{"compound": "amorphous Ga-Zn oxide (Ga:Zn = 1:1)", "system": "O atom (bonded to 2 Ga and 1 Zn; 2.50 Å from the defect) at an O vacancy holding one H (charge -1; as H on metal; the missing O was bonded to 1 Ga and 3 Zn; nearest metals Zn at 1.7 Å, Ga at 1.7 Å, Zn at 1.8 Å, Zn at 2.1 Å and Zn at 3.7 Å)", "method": "r²SCAN", "remark": "such values missed their lab check; a learned potential made the glass; it may ionize in a larger cell; metals trap two of the electrons", "C_Q(¹⁷O) [MHz]": -5.46, "quadrupole asymmetry parameter η": 0.68}
{"compound": "amorphous In-Ga-Zn oxide (In:Ga:Zn = 2:3:1)", "system": "O atom (bonded to 4 In; 3.49 Å from the defect) at interstitial H (charge -1; as H on metal; nearest metals In at 1.8 Å, In at 2.1 Å, Ga at 2.7 Å, Ga at 2.8 Å and In at 3.2 Å)", "method": "r²SCAN", "remark": "such values missed their lab check; a learned potential made the glass; the structure isn't a minimum in HSE06; usually not the lowest form at this charge; includes a lasting rearrangement of the glass; the sign means little, as η is near 1", "C_Q(¹⁷O) [MHz]": 1.81, "quadrupole asymmetry parameter η": 0.95}
{"compound": "non-crystalline Ga-Zn oxide of metal composition Ga:Zn = 1:2", "system": "O atom (bonded to 1 Ga and 3 Zn; 3.35 Å from the defect) at interstitial H (charge -1; as H on metal; nearest metals Zn at 1.6 Å, Zn at 1.7 Å, Zn at 2.0 Å, Zn at 2.7 Å and Zn at 3.4 Å)", "method": "LAK on r²SCAN geometries", "remark": "such values missed their lab check; a learned potential made the glass; usually not the lowest form at this charge", "C_Q(¹⁷O) [MHz]": 3.85}
{"compound": "non-crystalline In-Ga oxide of metal composition In:Ga = 1:1", "system": "O atom (bonded to 1 In and 2 Ga at 1.84 to 2.18 Å) (the higher in coupling of 2 such), defect-free, quenched sample 7", "method": "r²SCAN with semicore states", "remark": "such values missed their lab check; a learned potential made the glass", "C_Q(¹⁷O) [MHz]": 4.74}
{"compound": "amorphous In-Ga-Zn oxide (In:Ga:Zn = 2:1:3)", "system": "O atom (bonded to 1 In and 2 Zn; to 1 In and 3 Zn without the defect; 3.12 Å from the defect) at an O vacancy holding one H (charge -1; as H on metal; the missing O was bonded to 3 In and 1 Zn; nearest metals In at 2.0 Å, Zn at 2.4 Å, In at 2.4 Å, In at 2.5 Å and Zn at 2.9 Å)", "method": "HSE06 on r²SCAN geometries", "remark": "such values missed their lab check; a learned potential made the glass; metals trap two of the electrons, and in HSE06 such forms are almost never as stable as charge +1; includes a lasting rearrangement of the glass", "C_Q(¹⁷O) [MHz]": -3.72}
{"compound": "amorphous indium gallium zinc oxide with an atomic ratio of In:Ga:Zn = 5:1:3", "system": "O atom (bonded to 1 In and 3 Zn; 2.63 Å from the defect) at interstitial H (charge -1; as H on metal; nearest metals In at 1.8 Å, In at 2.0 Å, Zn at 2.5 Å, Zn at 2.7 Å and In at 2.9 Å)", "method": "HSE06 on r²SCAN geometries", "remark": "such values missed their lab check; a learned potential made the glass; usually not the lowest form at this charge", "C_Q(¹⁷O) [MHz]": 2.98}
{"compound": "amorphous In-Zn oxide (In:Zn = 1:1)", "system": "O atom (bonded to 1 In and 3 Zn; 3.06 Å from the defect) at an O vacancy (charge 0; the missing O was bonded to 3 In; nearest metals In at 2.0 Å, In at 2.3 Å, In at 2.6 Å, Zn at 3.2 Å and Zn at 3.3 Å)", "method": "HSE06 on r²SCAN geometries", "remark": "such values missed their lab check; a learned potential made the glass; it may ionize in a larger cell", "C_Q(¹⁷O) [MHz]": -2.55}
{"compound": "amorphous indium gallium zinc oxide with an atomic ratio of In:Ga:Zn = 1:2:1", "system": "O atom (bonded to 1 In, 1 Ga and 3 Zn; 3.64 Å from the defect) at interstitial H (charge -1; as a hydroxyl; nearest metals Zn at 2.3 Å, Zn at 2.4 Å, Zn at 2.6 Å, Ga at 2.8 Å and Ga at 3.5 Å)", "method": "r²SCAN", "remark": "such values missed their lab check; a learned potential made the glass; metals trap two of the electrons, and in HSE06 such forms are almost never as stable as charge +1; includes a lasting rearrangement of the glass", "C_Q(¹⁷O) [MHz]": -1.38, "quadrupole asymmetry parameter η": 0.28}
{"compound": "amorphous In-Zn oxide (In:Zn = 2:1)", "system": "O atom (bonded to 2 In and 2 Zn; 2.70 Å from the defect) at an O vacancy holding one H (charge +1; as H on metal; the missing O was bonded to 2 In and 2 Zn; nearest metals Zn at 2.2 Å, Zn at 2.3 Å, In at 2.3 Å, In at 2.6 Å and In at 3.0 Å)", "method": "r²SCAN", "remark": "such values missed their lab check; a learned potential made the glass", "C_Q(¹⁷O) [MHz]": -2.90, "quadrupole asymmetry parameter η": 0.08}
{"compound": "non-crystalline In-Zn oxide of metal composition In:Zn = 1:5", "system": "O atom (bonded to 4 Zn; 3.30 Å from the defect) at an O vacancy with one H 3.5 Å away (charge -1; as H on metal; the missing O was bonded to 1 In and 3 Zn; the metals nearest to the vacant site are In at 1.6 Å, Zn at 1.9 Å, Zn at 2.6 Å, Zn at 2.6 Å and Zn at 3.0 Å)", "method": "r²SCAN", "remark": "such values missed their lab check; a learned potential made the glass; metals trap two of the electrons, and in HSE06 such forms are almost never as stable as charge +1; includes a lasting rearrangement of the glass", "C_Q(¹⁷O) [MHz]": 2.87, "quadrupole asymmetry parameter η": 0.60}
{"compound": "amorphous indium gallium zinc oxide with an atomic ratio of In:Ga:Zn = 1:3:2", "system": "O atom (bonded to 1 In, 1 Ga and 2 Zn; 2.87 Å from the defect) at interstitial H (charge +1; as a hydroxyl; nearest metals Ga at 2.4 Å, Zn at 2.6 Å, In at 3.0 Å, Ga at 3.1 Å and Zn at 3.3 Å)", "method": "HSE06 on r²SCAN geometries", "remark": "such values missed their lab check; a learned potential made the glass", "C_Q(¹⁷O) [MHz]": 1.80}
{"compound": "non-crystalline Ga-Zn oxide of metal composition Ga:Zn = 2:1", "system": "O atom (bonded to 3 Ga; 3.95 Å from the defect) at interstitial H (charge +1; as a hydroxyl; nearest metals Ga at 2.2 Å, Ga at 2.4 Å, Ga at 2.6 Å, Ga at 3.1 Å and Zn at 3.3 Å)", "method": "LAK on r²SCAN geometries", "remark": "such values missed their lab check; a learned potential made the glass", "C_Q(¹⁷O) [MHz]": 4.98}
{"compound": "non-crystalline Ga-Zn oxide of metal composition Ga:Zn = 5:1", "system": "O atom (bonded to 2 Ga; to 3 Ga without the defect; 3.70 Å from the defect) at interstitial H (charge -1; as a hydroxyl; nearest metals Ga at 2.4 Å, Ga at 2.5 Å, Ga at 2.5 Å, Ga at 2.6 Å and Zn at 2.6 Å)", "method": "HSE06 on r²SCAN geometries", "remark": "such values missed their lab check; a learned potential made the glass; metals trap two of the electrons; includes a lasting rearrangement of the glass", "C_Q(¹⁷O) [MHz]": -6.70}
{"compound": "non-crystalline In-Zn oxide of metal composition In:Zn = 5:1", "system": "O atom (bonded to 3 In and 1 Zn; 2.78 Å from the defect) (the higher in coupling of 2 such) at an O vacancy (charge 0; the missing O was bonded to 3 In; nearest metals In at 1.5 Å, In at 1.9 Å, In at 2.7 Å, In at 2.8 Å and Zn at 2.9 Å)", "method": "HSE06 on r²SCAN geometries", "remark": "such values missed their lab check; a learned potential made the glass", "C_Q(¹⁷O) [MHz]": 3.09}
{"compound": "amorphous In-Ga-Zn oxide (In:Ga:Zn = 3:1:1)", "system": "O atom (bonded to 2 In, 1 Ga and 1 Zn; to 1 In, 1 Ga and 1 Zn without the defect; 2.50 Å from the defect) at interstitial H (charge -1; as H on metal; nearest metals Ga at 1.8 Å, In at 1.9 Å, Zn at 3.0 Å, In at 3.4 Å and In at 3.4 Å)", "method": "HSE06 on r²SCAN geometries", "remark": "such values missed their lab check; a learned potential made the glass; usually not the lowest form at this charge; the sign means little, as η is near 1", "C_Q(¹⁷O) [MHz]": 2.90}
{"compound": "amorphous indium gallium zinc oxide with an atomic ratio of In:Ga:Zn = 4:1:1", "system": "O atom (bonded to 4 In at 2.17 to 2.34 Å), defect-free, quenched sample 6", "method": "r²SCAN with semicore states", "remark": "such values missed their lab check; a learned potential made the glass", "C_Q(¹⁷O) [MHz]": -2.72}
{"compound": "amorphous In-Ga-Zn oxide (In:Ga:Zn = 1:4:1)", "system": "O atom (bonded to 1 In, 2 Ga and 1 Zn; 2.60 Å from the defect) at an O vacancy (charge 0; the missing O was bonded to 3 Ga and 1 Zn; nearest metals Ga at 1.4 Å, Ga at 1.8 Å, Ga at 2.4 Å, Zn at 2.5 Å and Ga at 3.7 Å)", "method": "HSE06 on r²SCAN geometries", "remark": "such values missed their lab check; a learned potential made the glass", "C_Q(¹⁷O) [MHz]": 2.55}
{"compound": "amorphous indium gallium zinc oxide with an atomic ratio of In:Ga:Zn = 5:1:6", "system": "O atom (bonded to 1 In and 3 Zn; 3.78 Å from the defect) at an O vacancy holding one H (charge +1; as H on metal; the missing O was bonded to 4 Zn; nearest metals Zn at 1.9 Å, Zn at 1.9 Å, Zn at 1.9 Å, Zn at 2.2 Å and Ga at 3.4 Å)", "method": "r²SCAN", "remark": "such values missed their lab check; a learned potential made the glass", "C_Q(¹⁷O) [MHz]": -2.84, "quadrupole asymmetry parameter η": 0.68}
{"compound": "amorphous indium gallium zinc oxide with an atomic ratio of In:Ga:Zn = 2:1:2", "system": "O atom (bonded to 3 In; 2.09 Å from the defect) at interstitial H (charge +1; as a hydroxyl; nearest metals Zn at 2.5 Å, Zn at 2.6 Å, In at 2.8 Å, In at 2.8 Å and In at 3.2 Å)", "method": "LAK on r²SCAN geometries", "remark": "such values missed their lab check; a learned potential made the glass; includes a lasting rearrangement of the glass", "C_Q(¹⁷O) [MHz]": 3.81}
{"compound": "amorphous indium gallium zinc oxide with an atomic ratio of In:Ga:Zn = 3:1:2", "system": "O atom (neighbours In at 2.06 Å (which has 6 O), Zn at 2.12 Å (5 O), Zn at 2.17 Å (5 O), In at 2.19 Å (4 O); H at 2.17 Å; 2.17 Å from the defect) at an O vacancy with one H 2.3 Å away (charge -1; as H on metal; the missing O was bonded to 3 In and 1 Ga; the metals nearest to the vacant site are Ga at 1.8 Å, In at 2.1 Å, In at 2.3 Å, In at 2.7 Å and Zn at 3.0 Å)", "method": "r²SCAN", "remark": "such values missed their lab check; a learned potential made the glass; the structure isn't a minimum in HSE06; it may ionize in a larger cell; metals trap two of the electrons, and in HSE06 such forms are almost never as stable as charge +1; the sign means little, as η is near 1", "C_Q(¹⁷O) [MHz]": -2.93, "quadrupole asymmetry parameter η": 0.99}
{"compound": "amorphous indium gallium zinc oxide with an atomic ratio of In:Ga:Zn = 1:3:6", "system": "O atom (bonded to 4 Zn; 2.97 Å from the defect) at two interstitial H from a split H2 (charge 0; as one H on metal and a hydroxyl; the metals nearest to either H are Zn at 1.7 Å, Zn at 1.8 Å, Ga at 2.3 Å, Zn at 2.5 Å and In at 2.7 Å)", "method": "LAK on r²SCAN geometries", "remark": "such values missed their lab check; a learned potential made the glass", "C_Q(¹⁷O) [MHz]": -1.90}
{"compound": "amorphous In-Ga oxide (In:Ga = 2:1)", "system": "O atom (bonded to 4 In; 3.13 Å from the defect) at interstitial H (charge -1; as a hydroxyl; nearest metals Ga at 2.6 Å, In at 2.7 Å, In at 2.7 Å, In at 2.8 Å and Ga at 3.0 Å)", "method": "r²SCAN", "remark": "such values missed their lab check; a learned potential made the glass; it may ionize in a larger cell; metals trap two of the electrons, and in HSE06 such forms are almost never as stable as charge +1", "C_Q(¹⁷O) [MHz]": 3.02, "quadrupole asymmetry parameter η": 0.61}
{"compound": "amorphous indium gallium zinc oxide with an atomic ratio of In:Ga:Zn = 10:1:1", "system": "O atom (bonded to 3 In; 2.26 Å from the defect) at an O vacancy holding two H (charge +2; as one H on metal and a hydroxyl; the missing O was bonded to 2 In and 1 Ga; nearest metals Ga at 1.8 Å, In at 2.0 Å, In at 2.3 Å, In at 3.2 Å and In at 3.5 Å)", "method": "HSE06 on r²SCAN geometries", "remark": "such values missed their lab check; a learned potential made the glass", "C_Q(¹⁷O) [MHz]": 4.21}
{"compound": "non-crystalline In-Zn oxide of metal composition In:Zn = 1:2", "system": "O atom (bonded to 2 In and 2 Zn; 2.88 Å from the defect) at an O vacancy (charge +2; the missing O was bonded to 1 In and 3 Zn; nearest metals Zn at 2.1 Å, Zn at 2.3 Å, In at 2.6 Å, Zn at 2.9 Å and Zn at 2.9 Å)", "method": "HSE06 on r²SCAN geometries", "remark": "such values missed their lab check; a learned potential made the glass; the sign means little, as η is near 1", "C_Q(¹⁷O) [MHz]": 2.00}